[r2SCAN on r2SCAN+rVV10 geometries] surface-hydroxylated (0001) α-Al₂O₃ (areal density of bridging OH = 15.3 nm⁻²), C atom (bonded to 2 H, C and In; one of 3 alike) of intact adsorbed InEt3, surface coverage 0.73 nm⁻²: Bader charge of C (ground state) = -0.31 e, Bader charge of C (with the core hole, counting its charge) = -1.14 e, adsorbate's gain of Bader electrons with the core hole (which overstates the charge transfer) = 0.10, range of the initial-state C 1s shifts over the like atoms (highest less lowest) = 0.20 eV
[r2SCAN on r2SCAN+rVV10 geometries] bare Ru(0001), C atom (bonded to 3 H and F) of intact adsorbed CH3F, coverage 0.99 per nm²: Bader charge of C (ground state) = 0.44 e, Bader charge of C (with the core hole, counting its charge) = -0.60 e, adsorbate's gain of Bader electrons with the core hole (which overstates the charge transfer) = 0.47
[r2SCAN on r2SCAN+rVV10 geometries] clean RuAl(110), C atom (in C4O4W; bonded to O and W, and to Ru of the surface) of reacted W(CO)6 (split into C4O4W (on Al and Ru) and 2 × CO (on Ru)), surface coverage 1.00 nm⁻² (remark: other products may be lower): Bader charge of C (ground state) = 0.49 e, Bader charge of C (with the core hole, counting its charge) = -0.18 e, adsorbate's gain of Bader electrons with the core hole (which overstates the charge transfer) = 1.05
[r2SCAN on r2SCAN+rVV10 geometries] clean (111) surface of platinum, C atom (in C5H5; bonded to H and 2 C, and to Pt of the surface; one of 5 alike) of the adsorbed product of the step RuCp2 → Ru(C5H5)* + C5H5*, surface coverage 0.94 nm⁻² (remark: the program warned about the relaxation's electronic state; the product may have lower forms): Bader charge of C (ground state) = -0.07 e, Bader charge of C (with the core hole, counting its charge) = -1.14 e, adsorbate's gain of Bader electrons with the core hole (which overstates the charge transfer) = 0.90, range of the initial-state C 1s shifts over the like atoms (highest less lowest) = 0.29 eV
[r2SCAN on r2SCAN+rVV10 geometries] am-SiO₂ with a surface OH concentration of 4.1 per nm², C atom (in CH2O; bonded to 2 H and O, and to O of the surface) of reacted HCHO (inserted into a surface Si-O bond), surface coverage 0.69 nm⁻² (remark: one small patch, and a learned potential made the glass; the surface is metastable, as it has a lower form; other products may be lower): Bader charge of C (ground state) = 1.06 e, Bader charge of C (with the core hole, counting its charge) = -0.03 e, adsorbate's gain of Bader electrons with the core hole (which overstates the charge transfer) = 0.65
[r2SCAN on r2SCAN+rVV10 geometries] O-covered Ir(111) (0.25 ML, fcc sites, 2×2), C atom (bonded to 3 H and C; one of 3 alike) of intact adsorbed AlEt3, surface coverage 0.98 nm⁻² (remark: at best metastable, as a reacted form is lower): Bader charge of C (ground state) = 0.01 e, Bader charge of C (with the core hole, counting its charge) = -1.10 e, adsorbate's gain of Bader electrons with the core hole (which overstates the charge transfer) = 0.50
[r2SCAN on r2SCAN+rVV10 geometries] clean (110) surface of molybdenum, C atom (bonded to 2 H, N and C) of intact adsorbed BuNH2, surface coverage 0.89 nm⁻²: Bader charge of C (ground state) = 0.32 e, Bader charge of C (with the core hole, counting its charge) = -0.77 e, adsorbate's gain of Bader electrons with the core hole (which overstates the charge transfer) = 0.43
[r2SCAN on r2SCAN+rVV10 geometries] gaseous 2,4-dimethyl-1,3-pentadiene (Hdmpd), C atom (bonded to 3 H and C; the higher in binding energy of 2 such), free molecule: Bader charge of C (ground state) = -0.01 e, Bader charge of C (with the core hole, counting its charge) = -1.09 e
[r2SCAN on r2SCAN+rVV10 geometries] aminated m-HfO₂(001) surface with bridging NH₂ and bridging OH coverages of 3.8 and 3.8 nm⁻², respectively, C atom (in C6H18HfN3; bonded to 3 H and N; one of 6 alike) of the adsorbed product of the step N-H* + Hf(NMe2)4 → N-Hf(NMe2)3* + HNMe2, surface coverage 0.95 nm⁻² (remark: the surface is metastable, as it has a lower form; the product may have lower forms): Bader charge of C (ground state) = 0.33 e, Bader charge of C (with the core hole, counting its charge) = -0.75 e, adsorbate's gain of Bader electrons with the core hole (which overstates the charge transfer) = 0.12, range of the initial-state C 1s shifts over the like atoms (highest less lowest) = 0.41 eV
[r2SCAN on r2SCAN+rVV10 geometries] Si(100)-(2×1), with one H on each dimer atom, C atom (in C5H6F3O2; bonded to H, O and 2 C) of reacted trifluoroacetylacetone (enol) (turned into C5H6F3O2 (with H from the slab, on Si)), coverage 0.85 per nm² (remark: other products may be lower): Bader charge of C (ground state) = 0.56 e, Bader charge of C (with the core hole, counting its charge) = -0.55 e, adsorbate's gain of Bader electrons with the core hole (which overstates the charge transfer) = 0.16
[r2SCAN on r2SCAN+rVV10 geometries] AlN(101̄0) with one NH₂ on each surface Al atom and one H on each surface N atom, C atom (in C3H9AlNO; bonded to H, O and 2 C) of the adsorbed product of the step N-AlMe(OiPr)* + NH3 → N-Al(NH2)(OiPr)* + CH4 (earlier: AlMe2(OiPr) monomer binds at N-H and loses Me as CH4), surface coverage 1.08 nm⁻² (remark: the product may have lower forms): Bader charge of C (ground state) = 0.60 e, Bader charge of C (with the core hole, counting its charge) = -0.53 e, adsorbate's gain of Bader electrons with the core hole (which overstates the charge transfer) = 0.11
[r2SCAN (VASP)] Ag (Fm-3m), interstitial C at the intrinsic stacking fault on (111): Bader charge of C (on the lowest site in the fault) = -0.7 e, shortest C-Ag distance (on the lowest site in the fault) = 2.177 Å, Bader charge of C (far from the fault) = -0.7 e, shortest C-Ag distance (far from the fault) = 2.175 Å, relaxation volume (far from the fault) = 10.7 Å³
[r²SCAN] 4H-SiC, substitutional S impurity at the Si site (SSi), 4H polytype, charge 0, on the Si site with 4 C at 1.88 to 1.89 Å, atom: C with 1 S at 1.80 Å and 3 Si at 1.87 to 1.95 Å, 1.8 Å from the defect: Bader charge of C (ground state) = -1.95 e, change in the Bader charge of C (from the perfect crystal) = 0.78 e
[r2SCAN on r2SCAN+rVV10 geometries] gaseous N,N'-diisopropylformamidine (HiPr-fmd), C atom (bonded to H, N and 2 C; C-N 1.45 Å, C-C 1.52 to 1.53 Å), free molecule: Bader charge of C (ground state) = 0.45 e, Bader charge of C (with the core hole, counting its charge) = -0.69 e
[r2SCAN on r2SCAN+rVV10 geometries] clean TiN(100), C atom (bonded to 3 H and Si; one of 3 alike) of intact adsorbed SiHMe3, surface coverage 0.86 nm⁻² (remark: the hole is probably overscreened in this small cell): Bader charge of C (with the core hole, counting its charge) = -1.49 e, adsorbate's gain of Bader electrons with the core hole (which overstates the charge transfer) = 0.55
[r2SCAN on r2SCAN+rVV10 geometries] gaseous tert-butanethiol (tBuSH), C atom (bonded to 3 C and S), free molecule: Bader charge of C (ground state) = -0.01 e, Bader charge of C (with the core hole, counting its charge) = -0.99 e